| compound | symmetry | functional | mean atomic volume [Å3/atom] |
|---|---|---|---|
| trigonal Ir2ThCaP2 | #164 | r²SCAN | 20 |
| RhAsTe | P213 | r2SCAN+D4 | 20 |
| orthorhombic LaTeI | #59 | r²SCAN | 46 |
| cubic BiIn2Na | #225 | r²SCAN | 29 |